* SrNi2AsN in Cmcm: DFT (r2SCAN) 2p orbital population per N atom (occupied states) 4.4, mean energy of the filled nitrogen 2p states measured from the Fermi level -3.79 eV
* Rb2HfCl4F2 in C2/m: r2SCAN+rVV10 2p orbital population per F atom (occupied states) 5.6, centre of gravity of the occupied F 2p states with respect to the top of the valence band -2.86 eV
* cerium chromium sulfide CeCr4S8 in R-3m: DFT (r2SCAN) 5d orbital population per Ce atom (occupied states) 2.0, 4f orbital population per Ce atom (occupied states) 1.1, centre of gravity of the occupied Ce 4f states with respect to the top of the valence band -1.42 eV, 3d orbital population per Cr atom (occupied states) 4.7, centre of gravity of the occupied Cr 3d states with respect to the top of the valence band -2.29 eV, 3p orbital population per S atom (occupied states) 4.6
* Ba-Zn-Sn-Bi compound Ba2Zn4Sn3Bi in P-4m2: DFT (r2SCAN) 5p orbital population per Sn atom (occupied states) 3.8, mean energy of the filled tin 5p states measured from the Fermi level -2.44 eV, 6s orbital population per Bi atom (occupied states) 1.9, mean energy of the filled bismuth 6s states measured from the Fermi level -11.17 eV, 6p orbital population per Bi atom (occupied states) 4.0, mean energy of the filled bismuth 6p states measured from the Fermi level -3.05 eV
* Hf-Ta-Mn compound HfTa2Mn9 in R-3m: DFT (r2SCAN) 5d orbital population per Hf atom (occupied states) 3.2, mean energy of the filled hafnium 5d states measured from the Fermi level -2.15 eV, 5d orbital population per Ta atom (occupied states) 4.2, mean energy of the filled tantalum 5d states measured from the Fermi level -2.18 eV, 3d orbital population per Mn atom (occupied states) 5.7, mean energy of the filled manganese 3d states measured from the Fermi level -2.88 eV
* lanthanum yttrium scandium telluride La3Y2ScTe6 in C2/m: r2SCAN+rVV10 5d orbital population per La atom (occupied states) 2.3, 4f orbital population per La atom (occupied states) 0.2, mean energy of the filled lanthanum 4f states measured from the Fermi level -1.91 eV, 4d orbital population per Y atom (occupied states) 2.2, 3d orbital population per Sc atom (occupied states) 1.9, mean energy of the filled scandium 3d states measured from the Fermi level -2.64 eV
* C26H32Cd2N6O12 in P-1: r2SCAN+rVV10 2p orbital population per N atom (occupied states) 3.4, centre of gravity of the occupied N 2p states with respect to the top of the valence band -4.27 eV, 1s orbital population per H atom (occupied states) 0.6, centre of gravity of the occupied H 1s states with respect to the top of the valence band -5.39 eV, 4d orbital population per Cd atom (occupied states) 10, centre of gravity of the occupied Cd 4d states with respect to the top of the valence band -5.94 eV
* Mo-Pd-Cu compound MoPd5Cu4 in P4/mmm: DFT (r2SCAN) 4d orbital population per Mo atom (occupied states) 5.1, mean energy of the filled molybdenum 4d states measured from the Fermi level -2.62 eV, 4d orbital population per Pd atom (occupied states) 9.4, mean energy of the filled palladium 4d states measured from the Fermi level -2.91 eV, 3d orbital population per Cu atom (occupied states) 9.8, mean energy of the filled copper 3d states measured from the Fermi level -2.16 eV
* Mg-Ag-Ga compound Mg2Ag6Ga3 in P-1: DFT (r2SCAN) 4d orbital population per Ag atom (occupied states) 9.8, mean energy of the filled silver 4d states measured from the Fermi level -5.39 eV, 4s orbital population per Ga atom (occupied states) 1.5, mean energy of the filled gallium 4s states measured from the Fermi level -6.44 eV, 4p orbital population per Ga atom (occupied states) 2.8, mean energy of the filled gallium 4p states measured from the Fermi level -3.22 eV
* Ba-Ag-Sn compound Ba2Ag3Sn6 in P-62m: DFT (r2SCAN) 5p orbital population per Sn atom (occupied states) 2.9, mean energy of the filled tin 5p states measured from the Fermi level -2.78 eV
* nickel cobalt manganese selenide NiCoMnSe3 in P2_1/m: r2SCAN+rVV10 4p orbital population per Se atom (occupied states) 4.6, mean energy of the filled selenium 4p states measured from the Fermi level -3.76 eV
* K2EuIO6 in Fm-3m: DFT (r2SCAN) 3p orbital population per K atom (occupied states) 6.0, centre of gravity of the occupied K 3p states with respect to the top of the valence band -11.57 eV, 5d orbital population per Eu atom (occupied states) 1.3, centre of gravity of the occupied Eu 5d states with respect to the top of the valence band -3.17 eV, 4f orbital population per Eu atom (occupied states) 6.2, centre of gravity of the occupied Eu 4f states with respect to the top of the valence band -1.10 eV
* C12H10Cl3NO3S in P2_1/m: r2SCAN+rVV10 2p orbital population per N atom (occupied states) 4.0, centre of gravity of the occupied N 2p states with respect to the top of the valence band -7.54 eV, 3p orbital population per S atom (occupied states) 1.5, centre of gravity of the occupied S 3p states with respect to the top of the valence band -6.59 eV, 3p orbital population per Cl atom (occupied states) 5.1, centre of gravity of the occupied Cl 3p states with respect to the top of the valence band -2.98 eV
* lanthanum rhodium platinum boride La2Rh4PtB4 in Fmmm: DFT (r2SCAN) 5d orbital population per La atom (occupied states) 2.0, mean energy of the filled lanthanum 5d states measured from the Fermi level -3.27 eV, 4f orbital population per La atom (occupied states) 0.2, mean energy of the filled lanthanum 4f states measured from the Fermi level -2.51 eV, 4d orbital population per Rh atom (occupied states) 8.1, mean energy of the filled rhodium 4d states measured from the Fermi level -3.78 eV
* CaCo4As12 in Im-3: DFT (r2SCAN) 3d orbital population per Co atom (occupied states) 7.9, mean energy of the filled cobalt 3d states measured from the Fermi level -2.62 eV, 4s orbital population per As atom (occupied states) 1.7, mean energy of the filled arsenic 4s states measured from the Fermi level -11.74 eV, 4p orbital population per As atom (occupied states) 3.4, mean energy of the filled arsenic 4p states measured from the Fermi level -4.37 eV
* La-Ir-In compound La2Ir3In5 in Cmc2_1: DFT (r2SCAN) 5s orbital population per In atom (occupied states) 1.1, mean energy of the filled indium 5s states measured from the Fermi level -5.79 eV, 5p orbital population per In atom (occupied states) 1.9, mean energy of the filled indium 5p states measured from the Fermi level -3.06 eV